DFT results

formula, system, method, "highest occupied level of the slab (before the step, relative to vacuum) [eV]", "lowest unoccupied level of the slab (before the step, relative to vacuum) [eV]", "highest occupied level of the slab (after the step, with any gaseous product gone, relative to vacuum) [eV]", "lowest unoccupied level of the slab (after the step, with any gaseous product gone, relative to vacuum) [eV]"
low-cristobalite SiO₂(101) carrying 4.9 single silanol (≡Si–OH) sites per nm², "etch step (*NH)Si(CH3)3 + HCl(g) → *NH2 + SiCl(CH3)3(g) (HCl breaking the last Si-N back bond), supercell cross-section 1.63 nm²", r2SCAN+rVV10, -6.78, -1.37, -7.46, -1.42